formula, space group, method, remark, formation energy [eV per atom]
monoclinic Hf3TiGa2Si4, "Cm, no. 8", BEEF-vdW, -, -0.5
rhombohedral Na2ScO6I, "R-3, no. 148", MACE-MPA-0 (machine-learned potential), -, -1.8
orthorhombic Fe6In2Sn3Pb, "Imm2, no. 44", HSE06, not the ground state, 0.1
tetragonal TaIr, "I41/amd, no. 141", PBEsol, -, -0.5
tetragonal ZnSnBi2, "I-42d, no. 122", r2SCAN+SOC, doubtful: it includes the strain energy of another functional's geometry, 0.1
rhombohedral Mg2HfGeO6, "R3, no. 146", RPA@r2SCAN, -, -2.9
orthorhombic Nb6Zr2VCr3, "Cmmm, no. 65", r²SCAN, -, 0.2
tetragonal Sc2Ta5VRu8, "I4/mmm, no. 139", r²SCAN, -, -0.5
orthorhombic Sr3Bi2O, "Cmcm, no. 63", r2SCAN+D3(BJ), -, -1.7
monoclinic Hf3Zr2S2Se8, "Cm, no. 8", TM, doubtful: it includes the strain energy of another functional's geometry, -1.4
CuInTeS, P1, PBEsol, -, -0.3
rhombohedral CdIn4Sb4S, "R3m, no. 160", SevenNet-0 (machine-learned potential), -, -0.2